At the rev-vdW-DF2//r²SCAN+rVV10 level, the reaction Hf(hfac)3* + Hhfac(g) → Hf(hfac)4* + H* (on O) at a top Hf atom (originally bonded to 5 O) on pristine amorphous HfO2 surface (simulation cell with a 1.19 nm² cross-section parallel to the surface) (remark: not checked against measurements; a state may be metastable; crowded by its periodic images; one patch of a glass that a learned potential made) shows a reaction energy of ligand uptake of -0.66 eV. According to HSE06-D3(BJ)//r²SCAN+rVV10, the reaction Hf(NH3)* + NH3(g) → Hf(NH3)2* at a top Hf atom (originally bonded to 6 F) on amorphous HfF4 (1.39 nm² cell) (remark: not checked against measurements; one site of one small amorphous model) has a reaction energy of ligand uptake of -1.08 eV.